Computed values

r²SCAN gives CaLa3Pd12 (space group P4/mmm) a ρλ figure of merit along the worst transport axis of 26.4 ×10⁻¹⁶ Ω m².
r²SCAN predicts that Eu6IO12 (space group #148) has a modulus of the Eu atomic spin moment with SO coupling of 6.02 μB and a total ms (with SOC) of 36.86 μB per formula unit.
r²SCAN gives the Zr-Cu-Al compound Zr2Cu5Al (space group #55) a ρλ figure of merit along the worst transport axis of 24.7 ×10⁻¹⁶ Ω m².
r²SCAN gives MnGa2SeS3 (space group #1) a K/G of 1.84, a longitudinal sound velocity of 4.40 km/s, a sound velocity vT (shear mode) of 2.47 km/s, an average speed of sound of 2.75 km/s, a Debye temp. of 289 K and an amorphous limit of the lattice thermal conductivity of 0.65 W/(m·K).